Relaxed structures from a DFT study of O on N's site next to interstitial H in GaN (P63mc)

They can include metastable forms and reference structures, such as a clean host or a free molecule. Learned potentials proposed many of the starting structures, and made any amorphous part.

A periodic cell (Ga78HN77O, charge +1, net moment 1 μB), relaxed in HSE06:
157
Lattice="11.1438 -2.7574 5.1846 -1.592 -8.2721 10.3692 6.3679 -5.5148 -10.3692" pbc="T T T"
N 7.959 -6.434 -8.414
Ga 6.366 -7.354 -7.78
N 6.366 -7.355 -5.824
N 9.552 -7.354 -5.825
N 12.738 -7.355 -5.829
N 4.773 -4.596 -5.824
Ga 6.366 -9.194 -5.189
Ga 4.773 -6.436 -5.19
Ga 7.958 -6.441 -5.2
Ga 11.146 -6.435 -5.194
N 6.368 -9.189 -3.233
N 9.551 -9.197 -3.24
N 12.735 -9.192 -3.232
N 15.919 -9.191 -3.231
N 4.775 -6.434 -3.233
N 7.959 -6.433 -3.226
N 11.145 -6.436 -3.24
N 3.184 -3.675 -3.234
N 6.362 -3.673 -3.228
Ga 7.953 -4.592 -2.698
Ga 4.776 -10.106 -2.596
Ga 7.959 -10.112 -2.598
Ga 11.144 -10.112 -2.597
Ga 14.327 -10.11 -2.594
Ga 6.361 -7.356 -2.602
Ga 9.56 -7.362 -2.616
Ga 12.738 -7.355 -2.597
Ga 15.918 -7.353 -2.596
Ga 4.767 -4.6 -2.604
N 9.554 -7.366 -0.665
O 7.923 -4.574 -0.68
N 11.156 -4.591 -0.665
N 6.367 -12.867 -0.64
N 4.778 -10.105 -0.642
N 7.958 -10.11 -0.642
N 11.146 -10.112 -0.643
N 14.327 -10.111 -0.641
N 3.186 -7.352 -0.642
N 12.734 -7.352 -0.642
N 6.375 -7.335 -0.642
N 4.78 -4.599 -0.646
N 3.184 -1.838 -0.641
Ga 4.778 -11.945 0.001
Ga 7.958 -11.949 -0.002
Ga 11.145 -11.95 -0.003
Ga 14.327 -11.948 -0.003
Ga 6.367 -9.196 -0.002
Ga 9.555 -9.209 -0.006
Ga 12.737 -9.192 -0.003
Ga 7.973 -6.504 0.018
Ga 4.769 -6.437 0.003
Ga 11.147 -6.437 -0.006
Ga 14.326 -6.433 -0.005
Ga 3.173 -3.674 -0.001
Ga 6.295 -3.634 0.013
Ga 1.592 -0.916 0.002
H 9.484 -5.475 0.862
N 9.553 -14.708 1.95
N 9.549 -9.189 1.948
N 6.374 -3.681 1.937
N 4.775 -11.949 1.955
N 7.958 -11.949 1.953
N 11.142 -11.947 1.95
N 14.327 -11.949 1.951
N 3.183 -9.191 1.951
N 6.365 -9.191 1.951
N 12.736 -9.193 1.95
N 1.589 -6.433 1.95
N 4.77 -6.434 1.952
N 7.941 -6.436 1.964
N 11.15 -6.438 1.961
N 3.186 -3.677 1.95
N 9.545 -3.659 1.965
Ga 6.367 -12.868 2.59
Ga 9.552 -12.866 2.587
Ga 12.734 -12.86 2.59
Ga 4.772 -10.111 2.589
Ga 7.958 -10.111 2.589
Ga 11.143 -10.11 2.588
Ga 14.325 -10.113 2.588
Ga 3.176 -7.354 2.591
Ga 6.343 -7.365 2.603
Ga 9.557 -7.362 2.604
Ga 12.745 -7.361 2.593
Ga 1.59 -4.596 2.589
Ga 4.77 -4.6 2.593
Ga 7.952 -4.591 2.611
Ga 11.155 -4.596 2.604
Ga 3.183 -1.838 2.589
Ga 6.369 -1.831 2.592
N 14.328 -15.621 4.55
N 9.553 -12.867 4.544
N 12.737 -12.867 4.542
N 1.594 -10.111 4.542
N 4.775 -10.108 4.545
N 7.96 -10.109 4.545
N 11.143 -10.108 4.541
N 3.182 -7.351 4.544
N 6.365 -7.353 4.549
N 9.55 -7.352 4.548
N 12.737 -7.354 4.545
N 1.59 -4.596 4.542
N 4.779 -4.595 4.541
N 7.959 -4.594 4.548
N 11.143 -4.594 4.549
N 6.366 -12.867 4.553
Ga 12.734 -14.703 5.184
Ga 4.767 -11.945 5.169
Ga 7.964 -11.946 5.169
Ga 11.147 -11.946 5.176
Ga 14.327 -11.948 5.182
Ga 3.183 -9.188 5.18
Ga 6.368 -9.192 5.183
Ga 9.553 -9.192 5.183
Ga 12.735 -9.193 5.182
Ga 1.591 -6.432 5.181
Ga 4.772 -6.433 5.184
Ga 7.958 -6.435 5.187
Ga 11.144 -6.434 5.185
Ga 3.183 -3.681 5.176
Ga 6.365 -3.675 5.188
Ga 9.553 -3.673 5.188
N 12.734 -14.706 7.137
N 7.958 -11.949 7.144
N 11.146 -11.946 7.13
N 3.181 -9.19 7.136
N 6.367 -9.191 7.138
N 9.549 -9.193 7.138
N 1.589 -6.434 7.135
N 4.774 -6.435 7.136
N 7.959 -6.434 7.137
N 11.143 -6.434 7.137
Ga 9.564 -12.871 7.753
Ga 12.736 -12.868 7.771
Ga 1.591 -10.109 7.773
Ga 4.773 -10.099 7.766
Ga 7.959 -10.104 7.769
Ga 11.143 -10.109 7.772
Ga -0.001 -7.351 7.775
Ga 9.551 -7.352 7.773
Ga 3.181 -7.35 7.772
Ga 6.367 -7.35 7.773
N 4.781 -10.111 9.724
N 7.949 -10.125 9.728
N 11.141 -10.109 9.727
N 3.184 -7.351 9.727
N 6.368 -7.356 9.728
N 9.548 -7.356 9.728
Ga 8.027 -11.925 10.388
Ga 11.159 -11.943 10.364
Ga 3.176 -9.182 10.366
Ga 6.367 -9.184 10.372
Ga 9.555 -9.188 10.367
N 11.14 -11.948 12.318
N 6.365 -9.187 12.321
N 9.551 -9.189 12.319
Ga 7.958 -10.082 12.973

A periodic cell (Ga78HN77O), relaxed in HSE06:
157
Lattice="11.1438 -2.7574 5.1846 -1.592 -8.2721 10.3692 6.3679 -5.5148 -10.3692" pbc="T T T"
N 7.962 -6.438 -8.413
Ga 6.366 -7.347 -7.778
N 9.555 -7.359 -5.821
N 12.741 -7.351 -5.823
N 6.369 -7.34 -5.827
N 4.752 -4.618 -5.751
Ga 6.389 -9.178 -5.223
Ga 4.77 -6.455 -5.152
Ga 7.968 -6.451 -5.155
Ga 11.15 -6.44 -5.189
N 6.406 -9.172 -3.283
N 9.556 -9.195 -3.231
N 12.736 -9.194 -3.235
N 15.917 -9.192 -3.234
N 4.775 -6.453 -3.204
N 7.965 -6.441 -3.211
N 11.146 -6.44 -3.235
N 3.178 -3.683 -3.211
N 6.368 -3.682 -3.22
Ga 4.776 -10.029 -2.756
Ga 7.961 -10.115 -2.609
Ga 11.145 -10.113 -2.595
Ga 14.325 -10.115 -2.602
Ga 6.375 -7.356 -2.564
Ga 9.557 -7.358 -2.586
Ga 12.736 -7.356 -2.598
Ga 4.777 -4.604 -2.587
Ga 7.964 -4.597 -2.592
Ga 15.866 -7.396 -2.504
O 4.776 -9.448 -0.96
N 6.432 -12.973 -0.728
N 14.323 -10.104 -0.65
N 11.15 -4.607 -0.651
N 7.933 -10.119 -0.648
N 11.137 -10.111 -0.64
N 9.558 -7.358 -0.634
N 12.737 -7.354 -0.642
N 3.141 -7.301 -0.62
N 6.412 -7.305 -0.615
N 4.783 -4.6 -0.635
N 7.97 -4.579 -0.642
N 3.194 -1.867 -0.629
Ga 4.781 -11.92 -0.404
Ga 7.919 -11.969 -0.009
Ga 11.133 -11.948 0
Ga 14.304 -11.939 -0.039
Ga 6.385 -9.152 0.001
Ga 9.54 -9.199 -0.004
Ga 12.731 -9.191 0
Ga 4.778 -6.436 -0.006
Ga 7.984 -6.408 0.008
Ga 11.147 -6.443 -0.001
Ga 14.316 -6.437 0.027
Ga 3.19 -3.693 -0.001
Ga 6.371 -3.676 -0.001
Ga 1.596 -0.954 -0.005
H 4.777 -11.735 1.376
N 14.288 -11.929 1.901
N 3.203 -9.193 1.947
N 9.557 -3.702 1.923
N 9.548 -14.709 1.955
N 7.945 -11.961 1.954
N 11.138 -11.95 1.954
N 6.35 -9.194 1.953
N 9.537 -9.202 1.952
N 12.727 -9.191 1.953
N 1.583 -6.434 1.96
N 4.777 -6.436 1.954
N 7.966 -6.435 1.961
N 11.14 -6.446 1.952
N 3.188 -3.684 1.953
N 6.372 -3.678 1.955
N 4.775 -11.963 2.39
Ga 9.551 -12.871 2.588
Ga 12.733 -12.872 2.574
Ga 7.948 -10.122 2.593
Ga 11.137 -10.112 2.59
Ga 14.316 -10.11 2.613
Ga 9.55 -7.362 2.593
Ga 12.729 -7.358 2.601
Ga 3.182 -7.344 2.586
Ga 6.372 -7.346 2.592
Ga 1.594 -4.594 2.583
Ga 4.781 -4.598 2.59
Ga 7.963 -4.599 2.595
Ga 11.143 -4.607 2.585
Ga 3.186 -1.85 2.592
Ga 6.365 -1.84 2.592
Ga 6.421 -12.911 2.681
Ga 4.776 -10.044 2.701
N 14.266 -15.723 4.456
N 9.562 -12.87 4.546
N 12.765 -12.876 4.534
N 1.604 -10.119 4.541
N 7.952 -10.118 4.55
N 11.136 -10.117 4.546
N 3.184 -7.356 4.539
N 6.365 -7.364 4.548
N 9.548 -7.367 4.548
N 1.603 -4.595 4.53
N 4.78 -4.6 4.544
N 7.95 -4.623 4.547
N 11.14 -4.615 4.541
N 6.397 -12.886 4.618
N 4.773 -10.083 4.629
N 12.724 -7.343 4.552
Ga 12.773 -14.727 5.171
Ga 4.776 -11.956 5.192
Ga 7.979 -11.95 5.21
Ga 11.158 -11.957 5.177
Ga 14.31 -11.905 5.181
Ga 3.17 -9.18 5.216
Ga 6.377 -9.187 5.217
Ga 9.546 -9.202 5.183
Ga 12.709 -9.17 5.191
Ga 1.599 -6.43 5.164
Ga 4.776 -6.437 5.181
Ga 7.955 -6.449 5.183
Ga 11.134 -6.439 5.185
Ga 3.192 -3.681 5.183
Ga 6.372 -3.679 5.178
Ga 9.545 -3.705 5.174
N 12.749 -14.719 7.134
N 11.16 -11.957 7.134
N 9.554 -9.196 7.14
N 1.606 -6.431 7.112
N 4.773 -6.437 7.135
N 7.959 -6.441 7.139
N 11.141 -6.432 7.141
N 7.973 -11.946 7.157
N 3.172 -9.189 7.161
N 6.373 -9.195 7.161
Ga 0.041 -7.39 7.717
Ga 9.563 -12.877 7.771
Ga 12.752 -12.88 7.771
Ga 1.587 -10.12 7.792
Ga 4.771 -10.116 7.778
Ga 7.966 -10.11 7.789
Ga 11.144 -10.118 7.775
Ga 3.183 -7.35 7.787
Ga 6.361 -7.353 7.772
Ga 9.552 -7.357 7.773
N 4.771 -10.111 9.729
N 7.967 -10.104 9.742
N 11.143 -10.115 9.734
N 6.353 -7.352 9.717
N 3.177 -7.348 9.739
N 9.553 -7.347 9.733
Ga 7.971 -11.954 10.349
Ga 11.148 -11.967 10.348
Ga 3.178 -9.193 10.368
Ga 6.357 -9.188 10.35
Ga 9.556 -9.187 10.364
N 11.142 -11.979 12.291
N 6.352 -9.188 12.297
N 9.554 -9.173 12.352
Ga 7.921 -10.143 12.901
